{"compound": "orthorhombic CsCuSe", "space_group": "Cmcm, #63", "method": "HSE06+D3", "formation energy [eV per atom]": -0.77}
{"compound": "tetragonal Na4InBr5", "space_group": "I4/m, #87", "method": "HSEsol", "formation energy [eV per atom]": -1.48}
{"compound": "CaReF6", "space_group": "Fm-3m", "method": "r2SCAN", "formation energy [eV per atom]": -3.06}
{"compound": "tetragonal LaY2Ge6", "space_group": "P-4m2, #115", "method": "r2SCAN", "formation energy [eV per atom]": -0.66}